Computed values

Crystal & System & Method & Remark & Result \\
\hline
clean tungsten (110) surface & reaction Hf(NMe2)4 → Hf(NMe2)3* + NMe2* (Hf(NMe2)4 = tetrakis(dimethylamido)hafnium) at a full inhibitor layer of butanethiol (bound by BuSH → C4H9* + S* + ½ H2; 2.7 per nm²), less one molecule per cell,, 1.48 nm² cell, gas at 10 Pa & transition-state theory on rev-vdW-DF2//r2SCAN+rVV10 & not checked against measurements; the product can fall back, so it assumes a further step that takes 1 s; with estimated vibrations & log10 of the net rate per site in s⁻¹ at 150 °C, ignoring competing reactions -3.7; log10 of the net rate per site in s⁻¹ at 250 °C, ignoring competing reactions -6.7; log10 of the net rate per site in s⁻¹ at 350 °C, ignoring competing reactions -8.8 \\
bare TiN(100) slab & reaction AlHMe2 → C2H6Al* + H* (by C-H scission, on the surface's metal atoms; AlHMe2 = hydridodimethylaluminium), 1.16 nm² cell, gas at 10 Pa & transition-state theory on optB88-vdW//r2SCAN+rVV10 & r2SCAN+rVV10 missed its lab check on sticking probabilities; assumes that the H is carried off & log10 of the net rate per site in s⁻¹ at 150 °C, ignoring competing reactions -7.8; log10 of the net rate per site in s⁻¹ at 250 °C, ignoring competing reactions -3.9; log10 of the net rate per site in s⁻¹ at 350 °C, ignoring competing reactions -1.3; log10 of the net rate per site in s⁻¹ at 450 °C, ignoring competing reactions 0.5 \\
amorphous HfO2 with 6.7 OH per nm² & reaction toluidine → toluidine* (which only swaps a proton with the surface; toluidine = p-toluidine), 1.19 nm² cell, gas at 10 Pa & transition-state theory on rev-vdW-DF2//r2SCAN+rVV10 & this method missed its lab check on sticking probabilities; one patch of a glass that a learned potential made; other bonds change too; the product can fall back, so it assumes a further step that takes 1 s; the step only swaps a proton, and leaves the molecule whole & log10 of the net rate per site in s⁻¹ at 150 °C, ignoring competing reactions -1.1; log10 of the net rate per site in s⁻¹ at 250 °C, ignoring competing reactions -3.1; log10 of the net rate per site in s⁻¹ at 350 °C, ignoring competing reactions -5.0; log10 of the net rate per site in s⁻¹ at 450 °C, ignoring competing reactions -6.3 \\
model native oxide of Mo: a-MoO$_{3}$, 4.1 OH nm⁻² & reaction O-[C6H11]* + MoCl5 → O-MoCl4* + [C6H11]Cl at a full inhibitor layer of 3-hexyne (bound by hexyne + H* → C6H11*; 2.7 per nm²), 1.46 nm² cell, gas at 10 Pa & transition-state theory on optB88-vdW//r2SCAN+rVV10 & not checked against measurements; a structure isn't fully relaxed; from a constrained structure, not a true saddle; one patch of a glass that a learned potential made; with estimated vibrations & log10 of the net rate per site in s⁻¹ at 250 °C, ignoring competing reactions -21.2; log10 of the net rate per site in s⁻¹ at 400 °C, ignoring competing reactions -16.8; log10 of the net rate per site in s⁻¹ at 550 °C, ignoring competing reactions -14.0 \\
a-Si$_{3}$N$_{4}$ with 4.3 NH$_{2}$/nm² and 4.3 NH/nm² & reaction N-H* + Hf(MeCp)2Me(OMe) → N-Hf(MeCp)2(OMe)* + CH4 (Hf(MeCp)2Me(OMe) = methoxo(methyl)bis(methylcyclopentadienyl)hafnium) at a full inhibitor layer of acetic acid (bound by AcOH + NH2* → C2H3O2* + NH3; 4.3 per nm²), 1.16 nm² cell, gas at 10 Pa & transition-state theory on r2SCAN+rVV10 & not checked against measurements; a spectator ligand has slipped on or left its metal; its edge-sharing tetrahedra may be unusually reactive; one patch of a glass that a learned potential made; the slab has a lower form; with estimated vibrations & log10 of the net rate per site in s⁻¹ at 150 °C, ignoring competing reactions -25.8; log10 of the net rate per site in s⁻¹ at 250 °C, ignoring competing reactions -21.8; log10 of the net rate per site in s⁻¹ at 350 °C, ignoring competing reactions -19.1 \\
clean ruthenium (0001) surface & reaction [C11H19O2]* + HfCp(NMe2)3 → NMe2* + [C11H19O2]Hf(C5H5)(NMe2)2* (HfCp(NMe2)3 = (cyclopentadienyl)tris(dimethylamido)hafnium) at a full inhibitor layer of 2,2,6,6-tetramethyl-3,5-heptanedione (enol) (bound by Hthd → C11H19O2* + ½ H2; 1.9 per nm²), 1.57 nm² cell, gas at 10 Pa & transition-state theory on optB88-vdW//r2SCAN+rVV10 & not checked against measurements; from a constrained structure, not a true saddle; the final products' energy is unknown; with estimated vibrations & log10 of the net rate per site in s⁻¹ at 150 °C, ignoring competing reactions -30.9; log10 of the net rate per site in s⁻¹ at 250 °C, ignoring competing reactions -26.3; log10 of the net rate per site in s⁻¹ at 350 °C, ignoring competing reactions -23.2 \\
a-Al$_{2}$O$_{3}$ with an OH site density of 7.2 sites/nm² & reaction [C4H10N]* + MoO2Cl2 → Cl* + [C4H10N]MoO2Cl* at a full inhibitor layer of butylamine (bound by BuNH2 + OH* → C4H10N* + H2O; 3.6 per nm²), less one molecule per cell,, 1.11 nm² cell, gas at 10 Pa & transition-state theory on ωB97M-V//r2SCAN+rVV10 & not checked against measurements; an unconfirmed saddle; one patch of a glass that a learned potential made; other bonds change too; the product can fall back, so it assumes a further step that takes 1 s; the slab has a lower form; with estimated vibrations & log10 of the net rate per site in s⁻¹ at 250 °C, ignoring competing reactions -1.2; log10 of the net rate per site in s⁻¹ at 400 °C, ignoring competing reactions -1.1; log10 of the net rate per site in s⁻¹ at 550 °C, ignoring competing reactions -2.2 \\
amorphous SiO2 with 4.1 OH per nm² & reaction [CHO2]* + Ru(EtCp)2 → EtCp* + [CHO2]Ru(EtCp) (Ru(EtCp)2 = bis(ethylcyclopentadienyl)ruthenium) at a full inhibitor layer of HCOOH (bound by HCOOH + OH* → CHO2* + H2O; 4.1 per nm²), 1.45 nm² cell, gas at 10 Pa & transition-state theory on HSE06-D3(BJ)//r2SCAN+rVV10 & not checked against measurements; from a constrained structure, not a true saddle; one patch of a glass that a learned potential made; the slab has a lower form; with estimated vibrations & log10 of the net rate per site in s⁻¹ at 150 °C, ignoring competing reactions -38.2; log10 of the net rate per site in s⁻¹ at 250 °C, ignoring competing reactions -31.5; log10 of the net rate per site in s⁻¹ at 350 °C, ignoring competing reactions -27.0 \\